Computed values

formula, symmetry, case, expt., functional, result
CdO₅SiSn, "C2/c, #15", -, -, r2SCAN, length of lattice vector a 6.763 Å; lattice constant b 8.711 Å; cell length c 7.271 Å; density ρ 5.771 g/cm^3; mean nearest-neighbor separation 1.786 Å; conventional-cell β 114.3 degrees
Zn3CdSSe2Te, P1, -, -, r2SCAN, length of lattice vector a 5.831 Å; lattice constant b 5.837 Å; cell length c 7.085 Å; density ρ 5.269 g/cm^3; mean nearest-neighbor separation 2.444 Å; smallest first-neighbour distance of zinc 2.353 Å
antiperovskite CInTi₃, -, -, "a = 4.207 Å (perovskite, carbon content approximate)", PBEsol, length of lattice vector a 4.200 Å; density ρ 6.062 g/cm^3; mean nearest-neighbor separation 2.274 Å; mean nearest-neighbour (NN) distance of carbon for a coordination number of 6 2.100 Å
MgSe₃Te₂Zn₄, "R3m, #160", -1% biaxial strain in the (0001) plane, -, HSE06, length of lattice vector a 4.145 Å; cell length c 52.14 Å; density ρ 4.995 g/cm^3; mean nearest-neighbor separation 2.524 Å; smallest first-neighbour distance of tellurium 2.604 Å; maximum distance from Te to its first-shell neighbors 2.788 Å
CrNY₂, "R-3m, #166", +1.5% biaxial strain in the (0001) plane, -, r2SCAN, length of lattice vector a 3.501 Å; cell length c 23.64 Å; density ρ 4.839 g/cm^3; mean nearest-neighbor separation 2.645 Å; smallest first-neighbour distance of chromium 3.282 Å; maximum distance from Cr to its first-shell neighbors 3.501 Å
AsAu₂S₄Sb, "P1, #1", -2% biaxial strain in the (010) plane, -, r2SCAN, length of lattice vector a 5.557 Å; lattice constant b 6.495 Å; cell length c 6.367 Å; density ρ 5.782 g/cm^3; mean nearest-neighbor separation 2.305 Å; smallest first-neighbour distance of sulfur 2.275 Å
Mg2Cd3S5, R3m, +0.75% biaxial strain in the (0001) plane, -, r2SCAN, length of lattice vector a 4.127 Å; cell length c 49.81 Å; density ρ 3.702 g/cm^3; mean nearest-neighbor separation 2.493 Å; smallest first-neighbour distance of cadmium 2.538 Å; maximum distance from Cd to its first-shell neighbors 2.551 Å
In2GaSb3, I-4m2, -, -, r2SCAN, length of lattice vector a 4.531 Å; cell length c 19.32 Å; density ρ 5.567 g/cm^3; mean nearest-neighbor separation 2.759 Å
V2Ni, Fmmm, -, -, r2SCAN, length of lattice vector a 3.238 Å; lattice constant b 3.840 Å; cell length c 11.71 Å; density ρ 7.327 g/cm^3; mean nearest-neighbor separation 2.489 Å
GeSi, "P-3m1, #164", -0.75% biaxial strain in the (0001) plane, -, HSE06, length of lattice vector a 3.878 Å; cell length c 6.468 Å; density ρ 3.971 g/cm^3; mean nearest-neighbor separation 2.386 Å; smallest first-neighbour distance of germanium 2.408 Å; maximum distance from Ge to its first-shell neighbors 2.410 Å
AsCa₂O₇V, "Cm, #8", +1% uniaxial strain along [100], -, r2SCAN, length of lattice vector a 7.231 Å; lattice constant b 9.256 Å; cell length c 4.905 Å; density ρ 3.288 g/cm^3; mean nearest-neighbor separation 1.803 Å; smallest first-neighbour distance of vanadium 1.687 Å
IrV₈, "I4/mmm, #139", -, -, r2SCAN, length of lattice vector a 8.957 Å; cell length c 2.969 Å; density ρ 8.361 g/cm^3; mean nearest-neighbor separation 2.558 Å